First-principles data

Within r2SCAN+rVV10, a rearranged form of fluorinated α-Al2O3(1-102), with terminal F and bridging F, after adsorbing 3.3 HF per nm² (cell area 1.22 nm²) (remark: a rebuilt layer, which a real surface needn't reach) is found to have a mean Bader charge before the modification (surface F bonded to 1 H of the added atoms) of -0.89 e, a mean Bader charge after the modification (surface F bonded to 1 H of the added atoms) of -0.81 e, a mean length of the intact back bonds to Al before the modification (surface F bonded to 1 H of the added atoms) of 1.857 Å and a mean length of the intact back bonds to Al after the modification (surface F bonded to 1 H of the added atoms) of 1.798 Å.
CH3CH(CH3)NC(CH2)NCH(CH3)CH3 on the Al/Cu-terminated η2-CuAl(001) surface, with a the longest and b the shortest cell axis was studied in rev-vdW-DF2 (remark: this method missed its lab check), where its formation energy (against CH4(g), NH3(g) and H2(g)) equals 5.08 eV.
Sb_Si defect 4.6 Å beneath the Si/Ti-terminated (131) surface of C54 TiSi2 (lattice parameters a < b < c) was studied in r2SCAN+rVV10 on rescaled rev-vdW-DF2 geometries (remark: the same calculation in rev-vdW-DF2 missed its lab check on pure metals), where its substitution energy (Sb taken from gaseous SbH3 minus 3/2 H2, Si returned to solid Si) equals -0.29 eV.
Within rev-vdW-DF2, solid Cu(C5H2F7N2)2 (C5H2F7N2 has SMILES N=C(C(F)=C([NH-])C(F)(F)F)C(F)(F)F) (P-1 phase, molecular solid, 4 formula units in each primitive cell) (remark: this method missed its lab check on differences between like compounds; this functional's sublimation energies depend on the pseudopotentials) is found to have a sublimation enthalpy at 298 K of 113.4 kJ/mol.
C_Si–H_i in 3C-SiC (3C polytype, charge 0, C3v symmetry, local vibrational mode: the highest of 5, mainly a stretch of C-H) was studied in PBEsol at r2SCAN's lattice (remark: rough, as the stretch pulls hard on its neighbours), where its harmonic wavenumber equals 2740 cm-1.
Within detailed balance with unit sticking on optB88-vdW//rev-vdW-DF2, the Al(N(CH3)2)2(acac) adsorbate on the (Al,Ru)-terminated RuAl(110) slab (acac: acetylacetonate) (remark: the same calculation in rev-vdW-DF2 missed its lab check on binding energies) is found to have a log10 of the desorption rate constant in s⁻¹ (200 °C) of -7.8, a log10 of the desorption rate constant in s⁻¹ (300 °C) of -2.5 and a log10 of the desorption rate constant in s⁻¹ (400 °C) of 1.2.
Within r2SCAN+rVV10, an N atom (bonded to 2 C and Ti) of intact adsorbed Ti(NMe2)4 on bare β-Si3N4(0001) (coverage 0.67 per nm²) (remark: the surface is metastable, as it has a lower form; at best metastable, as a reacted form is lower) is found to have a shortest bond length N-C of 1.44 Å, a longest bond length N-C of 1.45 Å, a bond length N-Ti of 1.90 Å and a height above the adsorbate-free surface's top heavy atom of 3.8 Å.
the reaction SiN(CH2CH(CH3)(O))(CH3)2* → dmap* + Si* on Ni(111) (dmap: 1-dimethylamino-2-propoxide) was studied in rev-vdW-DF2 (remark: not checked against measurements), where its reaction energy (each species adsorbed separately) equals -0.32 eV.
an O vacancy with 2 N in place of 2 O beside it near the interface of amorphous La2O3 on amorphous SiO2 (0.5 Å into the amorphous La2O3 from interface 1) was studied in HSE (remark: one site in one model; involves a charge at which the stack's own anions bond to each other; this method missed its lab check), where its transition level above valence band of amorphous La2O3 (+3/+2) equals 0.10 eV and its transition level above valence band of amorphous La2O3 (+2/0) equals 1.33 eV.
the reaction Rh(CH2CHCHCH2)(Cp)* + O* → Rh(Cp)* + CH2CHCHCH2O* on Rh(211) precovered with 7.9 O per nm² (A = 1.78 nm²) was studied in RPBE//rev-vdW-DF2 (remark: the layer rearranges into a higher form than its reference, and a lower one may exist), where its activation barrier from the separately adsorbed reactants equals 1.79 eV.
A vanadium-on-Ti substitution in antiferrodistortive TiSrO3 (net magnetization 0 μB (q = +1), 1 μB (q = 0)) was studied in r²SCAN (remark: depends on the cell's size; may include a distortion of the host itself; such values missed their lab check), where its relaxation energy (charge +1, from the geometry of charge 0) equals 0.91 eV, its Huang Rhys factor (charge +1, from the geometry of charge 0) equals 19, its effective phonon energy (charge +1, along the +1/0 configuration coordinate) equals 38 meV, its relaxation energy (charge 0, from the geometry of charge +1) equals 0.88 eV, its Huang Rhys factor (charge 0, from the geometry of charge +1) equals 20 and its effective phonon energy (charge 0, along the +1/0 configuration coordinate) equals 35 meV.
Sn(N(CH3)2)4 + HCOOH → Sn(N(CH3)2)3(HCOO) + HN(CH3)2 (gas phase) was studied in PW6B95-D3(BJ)//ωB97X-D3(BJ), where its reaction enthalpy at 298 K equals -64.9 kJ/mol.
Zr(cyclo[CCHCHCHCH])Cp adsorbed on Al-terminated D023-ZrAl3(110) was studied in rev-vdW-DF2 (remark: an adsorbate's ring lies on the surface, and has nearly left its metal), where its shortest bond from adsorbate Zr to surface Al equals 2.84 Å, its shortest bond from adsorbate C to surface Al equals 2.11 Å, its longest Zr-C bond length within the adsorbate equals 2.54 Å and its longest C-C bond length within the adsorbate equals 1.45 Å.
β-Ga2O3 (space group C2/m) doped with 6.3×10²⁰ cm⁻³ Bi substituting for 1.67% of the Ga (ordered neutral dopants, site CN = 6 (O neighbors), undoped-host lattice (r2SCAN), w/o SOC) was studied in TASK on r2SCAN geometries (remark: not checked against measurements), where its dopant scattering potential for electrons (rms matrix element times cell volume, between states 0.56 Å⁻¹ apart and 0.92 eV from the band edge) equals 99 eV Å³.
Within HSE, Hf_La–Hf_La in hexagonal La2O3 in P-3m1 (charge +1, spin 1/2, about C1 symmetry, nucleus: La with 7 O at 2.40 to 2.85 Å, 5.08 Å from the atom with the most spin) (remark: this charge is never the stable one; the isotropic part lacks core polarization) is found to have an isotropic ¹³⁹La hyperfine coupling a of -11.9 MHz and an axial ¹³⁹La hyperfine coupling b (A∥ = a + 2b) of 3.01 MHz.
Within RPBE, diffusion of F along the Ir(111)–α-quartz SiO2(0001) coincidence boundary, SiO2 being O-terminated (13:4 surface unit cells, twist angle 13.9°, in-plane strain in SiO2 of -0.4% and -0.4%) (remark: the same calculation in r2SCAN missed its lab check; an idealized interface) is found to have an energy of the substitutional F above the most stable state of F there of 0.47 eV and an energy of the pair of substitutional F and a vacancy on Ir sites above the most stable state of F there of 0.00 eV.